Calculations on La$_{3}$Pd$_{2}$Pt$_{2}$Ga$_{4}$ (Immm, #71) with hybrid DFT (HSE06) yield a calculated band-gap energy of 0.00 eV.
Calculations on the (001) face of SrZnCl$_{4}$ (I4$_{1}$/a, #88) (10.7 Å film) with DFT-PBEsol yield a calculated band-gap energy of 4.50 eV.